Calculated properties

(10-11)-oriented rhombohedral Al3NiZr2 surface (R-3m), terminated by NiAl2 over Zr and, on the other side, terminated by Zr over Al
functional: DFT (r2SCAN)
mean surface energy: 1.88 J/m²
mean tensile surface stress averaged over directions: 1.5 N/m

PbTe1−xSex (x = 0.257) (Fm-3m), random substitutional alloy
functional: r²SCAN+rVV10
formation energy: -0.53 eV per atom

tetragonal GeO5Sr3 (P4/ncc), germanium vacancy defect (Vac_Ge), in the growth that favours it most
functional: r²SCAN with HSE06 band edges
formation energy with Fermi level in mid gap: 2.83 eV

2H-S2W (P63/mmc), chlorine on the sulfur site (Cl_S)
functional: hybrid DFT (HSE06)
remark: shallow levels aren't counted
highest stable charge: 1 e
lowest stable charge: 0 e

β-GeS2 (P21/c), aluminum on the germanium site (Al_Ge), site 4e at 0.17 0.69 0.78
functional: r²SCAN+rVV10 with HSE06 band edges
transition level above valence band (0/-1): 0.98 eV
transition level below conduction band (0/-1): 2.49 eV

wurtz-stannite CdCu2Se4Si, magnesium on the copper site (Mg_Cu)
functional: r²SCAN with HSE06 band edges
remark: further charges may be stable
transition level above valence band (+1/0): 1.55 eV
transition level below conduction band (+1/0): 0.02 eV

(001)-oriented triclinic FeNa4O4 surface (P-1), terminated by Na over O, from the bulk band edges
functional: hybrid DFT (HSE06)
ionization energy: 4.34 eV

Nb2RhAl3 (P63/mmc), (10-11) surface, ending in 2 Al over Nb
functional: DFT (r2SCAN)
work function: 4.27 eV